Calculated properties

compound; space group; system; theory; remark; volume per atom [Å3/atom]
orthorhombic V₂TaP₃; Immm; under 3 GPa pressure; SevenNet-l3i5 (machine-learned potential); -; 14.5
K2H4CoTe2O10; P-1; -; PBEsol; doubtful; 13.0
CdMnO3; I4/mcm; -; optPBE-vdW; not the ground state; 10.6
tetragonal Al₅Cu₂Ta; I4/mmm; under 6 GPa pressure; PBEsol; -; 13.7
tetragonal CdTl₂CaF₆; P4/mmm; under 3 GPa pressure; MS0; -; 17.0
Ge3Si2C; P3m1; at 8 GPa; GFN1-xTB (tight binding); -; 18.3
orthorhombic AlPt₆Hf; Amm2; -; r²SCAN; -; 15.4
trigonal SnReS₂Se₂; P3̄m1; -; rVV10; -; 22.5
HfZr3Ni2Ge2Si2; Cm; -3% biaxial strain in the (010) plane; r²SCAN; -; 15.7
orthorhombic CuIr₂Zr₃; Cmmm; -1.5% strain applied along the [001] axis; r²SCAN; -; 17.6
Sr2ZrTiN4; P4mm; -; HSE06; -; 15.6
MgCdSe2; I-42d; -; PBEsol; -; 27.1
orthorhombic PbAu₂Ag; Cmc2₁; -0.75% equibiaxial strain in (100); PBEsol; -; 20.0
MgLa2ZrO6; R-3; +1% biaxial strain in the (0001) plane; r²SCAN+rVV10; -; 13.2
monoclinic V₂PtTe₆; C2/m; -; LDA; -; 23.5
Hg5SnSe4Te2; Pmm2; -; r²SCAN; -; 26.6